Calculated properties

compound & method & remark & result \\
\hline
tetragonal In(001) on tetragonal TiH$_{2}$(112) & r2SCAN+rVV10 & - & work of separation 1.44 J/m²; shortest distance across 2.33 Å; contact potential 0.718 eV \\
P63/mmc Cr2AlC(0001) on I4/mcm Ta2B(001) & r2SCAN+rVV10 & - & work of separation 5.69 J/m²; shortest distance across 1.90 Å; contact potential -0.472 eV \\
tetragonal TiAl$_{3}$(001) on orthorhombic InSbS$_{3}$(001), fit 2 & r2SCAN+rVV10 & this method failed a lab check: work of separation & work of separation 1.93 J/m² \\
trigonal Cs$_{2}$PtC$_{2}$(10$\bar{1}$0) on cubic ZnSe(110) & r2SCAN+rVV10 & - & work of separation 0.227 J/m²; shortest distance across 3.63 Å; interface dipole -1.47 eV \\
P-3m1 CaCd2Sb2(0001) on F-43m CdTe(111)B & r2SCAN+rVV10 & - & work of separation 0.804 J/m²; shortest distance across 2.72 Å; interface dipole 0.112 eV \\
cubic NbN(100) on orthorhombic TiGe$_{2}$(111), fit 2 & r2SCAN+rVV10 & - & work of separation 1.46 J/m²; shortest distance across 2.60 Å; contact potential -1.37 eV \\
tetragonal Sn(110) on monoclinic Pt$_{6}$Si$_{5}$(001) & r2SCAN+rVV10 & - & work of separation 2.14 J/m²; shortest distance across 2.64 Å; contact potential -0.653 eV \\
tetragonal Ca$_{4}$As$_{2}$O(001) on rhombohedral Bi$_{2}$Te$_{3}$(0001) & r2SCAN+rVV10 & - & work of separation 0.432 J/m²; shortest distance across 3.16 Å; interface dipole -0.797 eV \\
rhombohedral Bi(0001) on cubic BaF$_{2}$(111), fit 2 & r2SCAN+rVV10 & this method failed a lab check: work of separation & work of separation 0.227 J/m² \\
orthorhombic BaCeO$_{3}$(010) on tetragonal Cu$_{2}$ZnSiTe$_{4}$(001) & r2SCAN+rVV10 & - & work of separation 0.864 J/m²; shortest distance across 1.89 Å; interface dipole -2.09 eV \\
orthorhombic SnS(100) on monoclinic Ba$_{2}$Bi$_{2}$O$_{5}$(10$\bar{1}$) & r2SCAN+rVV10 & - & work of separation 0.555 J/m²; shortest distance across 2.18 Å; interface dipole 1.87 eV \\
P4/mmm FePd(101) on P-3m1 MgAl2C2(0001) & r2SCAN+rVV10 & this method failed a lab check: work of separation & work of separation 2.07 J/m² \\
P4/nmm BaZrN2(001) on P42/mnm NiF2(100) & r2SCAN+rVV10 & - & work of separation 0.598 J/m²; shortest distance across 2.71 Å; interface dipole -2.59 eV \\
Pm-3m HoMg(111) on P63/mmc MoTe2(0001) & r2SCAN+rVV10 & this method failed a lab check: work of separation & work of separation 1.08 J/m² \\
Ta(110) bonded to LaAlO$_{3}$(10$\bar{1}$4) & r2SCAN+rVV10 & this method failed a lab check: a work of adhesion's change between two substrates & work of separation 2.05 J/m²; work of adhesion (at most twice the metal's surface energy) 2.05 J/m²; contact angle 106 degrees \\
orthorhombic Ag$_{3}$Sn(100) on hexagonal Ti$_{2}$GaC(0001) & r2SCAN+rVV10 & - & work of separation 3.62 J/m²; shortest distance across 2.90 Å; contact potential -0.317 eV \\